Calculated properties

compound, space group, system, method, result
LiNi5Sn3, P6322, -, r2SCAN meta-GGA, volume 13.9 Å³ per atom
BeSi3As2, I-4m2, hydrogen interstitial, "the study of a defect (r2SCAN, against HSE06's band edges)", "defect's formation energy in mid-gap, under the growth that favours it 1.79 eV"
Ca7Mg2Sb2Te6, P-3m1, neutral Te vacancy, r2SCAN+rVV10, change of the net moment by a vacancy 0.00 μB
TiMnFeCo, F-43m, -, r2SCAN meta-GGA, volume 12.5 Å³ per atom